## ScInN2 (Cm), -0.75% uniaxial strain along [010]
GGA-PBE results
energy relative to the unstrained cell: 0.704 meV/atom
uniaxial stress, positive in tension: -2.302 GPa

## Sc₂InGa₂N₅ (R3̄m, no. 166), (0001)-plane biaxial strain: +1.5%
PET-MAD-S 1.6 (machine-learned potential) results
energy relative to the unstrained cell: 7.460 meV/atom
mean in-plane stress, positive in tension: 7.198 GPa

## In₆WO₁₂ (R3̄, no. 148), (0001)-plane biaxial strain: +1.5%
MACE-MPA-0 (machine-learned potential) results
energy relative to the unstrained cell: 3.939 meV/atom
mean in-plane stress, positive in tension: 3.188 GPa

## W₃MoS₂Se₆ (P3m1, no. 156), under uniaxial strain of -2% in the [11̄00] direction
GFN1-xTB (tight binding) results
energy relative to the unstrained cell: 4.107 meV/atom
uniaxial stress, positive in tension: -3.634 GPa

## Al₂ZrO₅ (Cmcm, no. 63), +3% (001) biaxial strain, out-of-plane dimension fixed
rigid-ion Morse (force field) results
energy relative to the unstrained cell: 27.29 meV/atom
mean in-plane stress, positive in tension: 12.04 GPa

## rutile TiO₂, (110)-plane biaxial strain: -1.5%
Buckingham (force field) results
energy relative to the unstrained cell: 8.725 meV/atom
mean in-plane stress, positive in tension: -9.525 GPa

## Cu₂InGaO₄ (Pmma, no. 51), under uniaxial strain of +3% in the [001] direction
GGA-PBE results
energy relative to the unstrained cell: 5.158 meV/atom
uniaxial stress, positive in tension: 4.372 GPa

## NiS (Fm3̄m, no. 225), +1% (001) biaxial strain, out-of-plane dimension fixed
CHGNet 0.3.0 (machine-learned potential) results
energy relative to the unstrained cell: 4.799 meV/atom
mean in-plane stress, positive in tension: 4.354 GPa

## BaCuF₄ (Cmc2₁, no. 36), under uniaxial strain of -2% in the [100] direction
PET-OMat-S (machine-learned potential) results
energy relative to the unstrained cell: 0.472 meV/atom
uniaxial stress, positive in tension: -0.483 GPa

## Ag₂S (Cmcm, no. 63), +2.4% (100) biaxial strain, out-of-plane dimension fixed
MACE-MPA-0 (machine-learned potential) results
remark: doubtful: it relaxed to a cell whose proportions differ from the given one's by over 8%
energy relative to the unstrained cell: 3.458 meV/atom
mean in-plane stress, positive in tension: 0.998 GPa

## ZrVC₂ (P4/mmm, no. 123), +3% (001) biaxial strain, out-of-plane dimension fixed
PET-OMat-S (machine-learned potential) results
energy relative to the unstrained cell: 33.59 meV/atom
mean in-plane stress, positive in tension: 14.86 GPa

## BiSbTe3, sheet, +1.5% uniaxial strain in its plane, at right angles to a shortest lattice vector, other dimensions held
GGA-PBEsol results
energy relative to the unstrained cell: 1.145 meV/atom
uniaxial stress, positive in tension: 0.869 N/m

## hexagonal K₃Sb, (0001)-plane biaxial strain: -1%
GGA-PBEsol results
energy relative to the unstrained cell: 0.995 meV/atom
mean in-plane stress, positive in tension: -0.370 GPa

## zinc-blende GaSb (F4̄3m, no. 216), under uniaxial strain of +3% in the [111] direction
GGA-PBEsol results
energy relative to the unstrained cell: 6.987 meV/atom
uniaxial stress, positive in tension: 2.719 GPa

## WSSe, sheet, -1.5% biaxial strain in its plane
GFN1-xTB (tight binding) results
energy relative to the unstrained cell: 5.758 meV/atom
mean in-plane stress, positive in tension: -2.084 N/m

## ordered Hf₀.₄Zr₀.₆O₂ (R3̄m, no. 166), +3% (0001) biaxial strain, out-of-plane dimension fixed
SevenNet-l3i5 (machine-learned potential) results
energy relative to the unstrained cell: 30.34 meV/atom
mean in-plane stress, positive in tension: 13.58 GPa

## ordered ZnS₀.₆Se₀.₄ (R3m, no. 160), +3% (101̄0) biaxial strain, out-of-plane dimension fixed
DFT-LDA results
energy relative to the unstrained cell: 18.47 meV/atom
mean in-plane stress, positive in tension: 4.876 GPa

## zinc-blende CdTe, under uniaxial strain of +1% in the [001] direction
r2SCAN meta-GGA results
energy relative to the unstrained cell: 0.246 meV/atom
uniaxial stress, positive in tension: 0.241 GPa

## ordered CsI₀.₅Br₀.₅ (Fm3̄m, no. 225), (001)-plane biaxial strain: +1.6%
DFT-LDA results
energy relative to the unstrained cell: 2.040 meV/atom
mean in-plane stress, positive in tension: 0.544 GPa

## RuCoNiSi₆ (P3m1, no. 156), (0001)-plane biaxial strain: +2%
PET-OMat-S (machine-learned potential) results
energy relative to the unstrained cell: 5.902 meV/atom
mean in-plane stress, positive in tension: 3.713 GPa

## Ti₃GeO₈ (Cm, no. 8), (100)-plane biaxial strain: -1.5%
PET-OMat-S+D3(BJ) (machine-learned potential) results
energy relative to the unstrained cell: 4.271 meV/atom
mean in-plane stress, positive in tension: -4.044 GPa

## Cu₆InBi (Pmm2, no. 25), (001)-plane biaxial strain: +3%
PET-MAD-S 1.6 (machine-learned potential) results
energy relative to the unstrained cell: 8.403 meV/atom
mean in-plane stress, positive in tension: 2.953 GPa

## SrHfBi₂Sb₄ (P4/mmm, no. 123), (001)-plane biaxial strain: +1%
PET-MAD-S 1.6 (machine-learned potential) results
energy relative to the unstrained cell: 1.493 meV/atom
mean in-plane stress, positive in tension: 0.842 GPa

## ordered Ga₁.₅Al₀.₅O₃ (Cm, no. 8), under uniaxial strain of -0.75% in the [001] direction
GGA-PBE results
energy relative to the unstrained cell: 0.460 meV/atom
uniaxial stress, positive in tension: -1.728 GPa

## ZrTe₂, 2D form, uniaxial Δa/a_0 = -0.5%, with a the shortest lattice vector
PET-OMAD-S (machine-learned potential) results
energy relative to the unstrained cell: 0.126 meV/atom
uniaxial stress, positive in tension: -0.214 N/m

## SbVBr₈ (P2, no. 3), (010)-plane biaxial strain: -1.5%
PBE+D3(BJ) results
energy relative to the unstrained cell: 1.114 meV/atom
mean in-plane stress, positive in tension: -0.383 GPa

## GaAsP₂, 2D form, uniaxial Δa/a_0 = -0.75%, with a the shortest lattice vector
PET-OMAD-S+D3(BJ) (machine-learned potential) results
energy relative to the unstrained cell: 0.525 meV/atom
uniaxial stress, positive in tension: -0.615 N/m

## Sc₂GaN₃ (I4/mmm, no. 139), under uniaxial strain of -3.6% in the [001] direction
GGA-PBE results
energy relative to the unstrained cell: 12.80 meV/atom
uniaxial stress, positive in tension: -10.80 GPa

## MnFe₂Pt₄Ni₅ (Pmm2, no. 25), under uniaxial strain of -1.5% in the [100] direction
PET-OMat-S (machine-learned potential) results
energy relative to the unstrained cell: 1.469 meV/atom
uniaxial stress, positive in tension: -2.412 GPa

## NbTi₃O₈ (P2/m, no. 10), (010)-plane biaxial strain: -0.5%
SevenNet-l3i5 (machine-learned potential) results
energy relative to the unstrained cell: 0.561 meV/atom
mean in-plane stress, positive in tension: -1.630 GPa

## ordered Mg₀.₇₅Zn₀.₂₅O (Pmm2, no. 25), (010)-plane biaxial strain: +0.75%
GGA-PBEsol results
energy relative to the unstrained cell: 0.862 meV/atom
mean in-plane stress, positive in tension: 1.820 GPa

## Si4Ge3C (P-43m), +3% biaxial strain in the (111) plane, other dimensions held
GGA-PBEsol results
energy relative to the unstrained cell: 23.28 meV/atom
mean in-plane stress, positive in tension: 6.542 GPa